First-principles data

r²SCAN run on Ga2Ag4Ca3 (space group C2/m) finished: atomic volume = 22.7 Å³ per atom
r²SCAN run on Al6Ga2Ni (space group Immm) finished: atomic volume = 17.1 Å³ per atom
r2SCAN+rVV10 run on PbAgK2Br5 (space group Cmc21) finished: atomic volume = 31.6 Å³ per atom
r²SCAN run on Au5La2Ge3 (space group Ibam) finished: atomic volume = 21.3 Å³ per atom
r²SCAN run on Ac3MnAlS7 (space group P63) finished: atomic volume = 24.8 Å³ per atom
r²SCAN run on Ir5La2B2 (space group R-3m) finished: atomic volume = 15.7 Å³ per atom
r²SCAN run on RhPTe (space group P213) finished: atomic volume = 18.6 Å³ per atom
r2SCAN+rVV10 run on Rb2Tl2Cl5 (space group Ima2) finished: atomic volume = 35.4 Å³ per atom
r2SCAN+rVV10 run on Ag2GeF8 (space group C2/m) finished: atomic volume = 12.8 Å³ per atom
r²SCAN run on Ni6AuZn5 (space group P2/m) finished: atomic volume = 12.0 Å³ per atom
r²SCAN run on Pb2TiO9As2 (space group P21/c) finished: atomic volume = 13.6 Å³ per atom
r²SCAN run on RuGe2 (space group C2/m) finished: atomic volume = 15.6 Å³ per atom
r²SCAN run on Ni7CuZn4 (space group P-1) finished: atomic volume = 11.3 Å³ per atom
r2SCAN+rVV10 run on Cs2LiInBr6 (space group R-3m) finished: atomic volume = 32.0 Å³ per atom
r2SCAN+rVV10 run on Sc2CeBr6 (space group C2/m) finished: atomic volume = 28.6 Å³ per atom
r²SCAN run on Al4NbSc (space group F-43m) finished: atomic volume = 16.7 Å³ per atom